| formula | case | method | remark | log10 of the equilibrium fractional coverage by the intact molecule at 250 °C, ignoring reactions |
|---|---|---|---|---|
| methylated amorphous SiO2 with 2.8 × 10¹⁴ Si-CH3/cm² and 1.4 × 10¹⁴ OH/cm² (SiOCH model) | RuO4 adsorbed on a full inhibitor layer of octylphosphonic acid (bound by OctPO3H2 + OH* → PC8H18O3* + H2O; 0.7 per nm²), surface cell area 1.45 nm², p = 10 Pa | transition-state theory on rev-vdW-DF2//r2SCAN+rVV10 | not checked against measurements; one patch of a glass that a learned potential made; the slab may have a lower form; with estimated vibrations | -9.4 |